Computed values

Calculations on a W atom (bonded to 5 Se at 2.50 to 2.52 Å; 2.6 Å from the defect's centre; 3.1 Å into the monolayer WSe2 from the other interface) at a Se vacancy (charge -1; spin moment 1 μB; 1.6 Å into the monolayer WSe2 from the interface) in a stack of a-HfO2/ML-WSe2 with PBEsol ΔSCF on HSE06+D3(BJ) geometries (remark: atoms' shifts narrowly missed their lab check; one small model of the interface) yield an initial-state part of the W 4f shift (relative to the mean line inside the monolayer WSe2 without the defect) of -0.65 eV and a final-state (screening) part of the W 4f shift (relative to the mean line inside the monolayer WSe2 without the defect) of -0.03 eV.